First-principles data

When a neutral vacancy on the silicon sublattice (V(Si)) in CSi [P63] (at the Si-rich extreme) is calculated with r²SCAN, the formation energy is 7.13 eV.
When the (0001) surface of PbTi3O7 [R-3] is calculated with r²SCAN, the ionization potential is 6.16 eV.
We ran the study of doping limits (r2SCAN+rVV10, against HSE06's band edges) on Se7TeZr4 [P3m1] and found that its p-type doping limit above the valence-band top is 0.33 eV and its n-type doping limit below the conduction-band bottom is -0.97 eV.
When MnO6ScSm2 [P21/c] is calculated with r2SCAN+U (remark: 4f moments left out), the net magnetic moment is 0.00 μB per atom.
We ran r²SCAN on a (0 1 0)-oriented surface of Nb3O20V7 [Cm] and found that its work function is 5.39 eV.
We ran r²SCAN on a (1 0 0)-oriented surface of B2BeGe2O8 [I41/acd] and found that its surface energy is 1.15 J/m².
We ran r²SCAN on CoGa5Ti [P4/mmm] and found that its bulk modulus is 122 GPa.
We ran r²SCAN on the (001) surface of Mg5Rh4Hg2 [P4/mmm] and found that its surface energy is 0.34 J/m².
We ran DD-r2SCANH with spin-orbit coupling on AgInLiS4Tl [I-4] and found that its excess of the least direct gap over the band gap by DD-r2SCANH is 0.00 eV.
When a neutral vacancy on the nitrogen sublattice (V(N)) in Lu2N3Y [P-3m1] (at the N-rich extreme) is calculated with r²SCAN, the formation energy is 3.12 eV.
We ran r²SCAN on B12CeIn9O36Sc2 [P-3] (remark: the magnetic order is undecided) and found that its largest atomic moment is 0.96 μB, its magnetisation is 0.02 T and its lead of parallel spins over the best other order is 0.0 meV per magnetic atom.
When a neutral O vacancy in Cs9K3Mn2W4O24 [P1] is calculated with r2SCAN+U, the change of the net moment by a vacancy is 2 μB.
We ran r²SCAN on Co3GaSc2 [P63/mmc] and found that its density is 6.40 g/cm³, its energy above competing phases is 14 meV/atom, its cohesive energy is 4.58 eV/atom and its states at Fermi level is 0.77 per eV per atom.
We ran HSE06 on LiInSiTeSe3 [P1] and found that its calculated least direct gap is 3.09 eV and its calculated band gap with spin-orbit coupling is 2.83 eV.
We ran r²SCAN on the (112) surface of LiGa2PN4 [I-4] and found that its surface energy is 2.22 J/m².
When BiSbSm2 [P63/mmc] is calculated with r²SCAN (remark: 4f levels left out), the calculated band gap is 0.00 eV.
We ran r²SCAN on Be6Ni5 [Immm] and found that its volume is 9.2 Å³ per atom.
We ran HSE06 on AlIr [P213] and found that its calculated band gap is 0.27 eV.
When a (0001)-oriented surface of ε-GaSe is calculated with band alignment (HSE06, as a correction to r2SCAN+rVV10), the limiting barrier from GaAs by HSE06 is -0.02 eV, the barrier for holes from GaAs by HSE06 at the most stable face is 0.22 eV and the barrier for electrons from GaAs by HSE06 at the most stable face is -0.02 eV.
We ran r²SCAN on a (2-1-11)-oriented surface of Ag3LuS6Sc2 [P31m] and found that its surface energy is 0.43 J/m².
When a (3 0 1)-oriented surface of Au4Ba2K [I-42d] is calculated with r²SCAN, the surface energy is 0.43 J/m².
When As2F6O6Sb2Zn3 [Fmm2] is calculated with r2SCAN+rVV10, the formation energy is -1.96 eV per atom.
When InNb2MoO6 [Amm2] is calculated with r²SCAN, the formation energy is -2.20 eV per atom.
We ran HSE06 on LiAgSiS3 [Cc] and found that its calculated least direct gap is 3.71 eV, its calculated band gap with spin-orbit coupling is 3.55 eV, its density is 3.22 g/cm³ and its energy above competing phases is 3 meV/atom.
When Ni8Ru [I4/mmm] is calculated with r²SCAN, the shear modulus is 107 GPa and the Young's modulus is 276 GPa.
We ran HSE06 on AlInMgSb4Sn [P222] and found that its calculated band gap is 0.28 eV.
When BiTe2Tl [R-3m] is calculated with r2SCAN+rVV10, the net magnetic moment is 0.00 μB per atom.
When Ca7Mg2Sb2Te6 [P-3m1] is calculated with r2SCAN+rVV10, the shear modulus is 28 GPa and the Young's modulus is 69 GPa.
When Ag23SbBAs7S32 [Cm] is calculated with r2SCANh, the formation energy is -0.18 eV per atom.
When O6SnTi2 [P-31m] is calculated with r²SCAN, the volume is 10.8 Å³ per atom.
When Pt6SnTe [I4mm] is calculated with r²SCAN, the density is 16.80 g/cm³, the cohesive energy is 5.14 eV/atom and the states at Fermi level is 0.544 per eV per atom.
We ran r²SCAN on ZrPd2 [I4/mmm] and found that its formation energy is -0.79 eV per atom.